When a S_{O} center in monoclinic ZrO2 (charge +1, spin 1/2, on the O site with 3 Zr at a mean 2.09 Å, about C1 symmetry, nucleus: Zr with 6 O at 2.07 to 2.20 Å and 1 S at 2.47 Å, 2.47 Å from the atom with the most spin) is calculated with r2SCAN on HSE06 geometries (remark: this charge is never the stable one), the quadrupole coupling eQVzz/h of ⁹¹Zr is 26.3 MHz and the net spin on the atom (in its Voronoi cell) is -0.003 electrons.
We ran DD-PBE0 on HSE06 geometries on Y on Zr's site in HfZrO4 in Pc (polar orthorhombic phase, Hf and Zr in alternate (001) planes, charge +1, spin 1, about C1 symmetry, nucleus: Zr with 7 O at 2.08 to 2.19 Å, 2.13 Å from the atom with the most spin) (remark: a lower, rearranged state exists) and found that its quadrupole coupling eQVzz/h of ⁹¹Zr is 11.6 MHz and its net spin on the atom (in its Voronoi cell) is -0.021 electrons.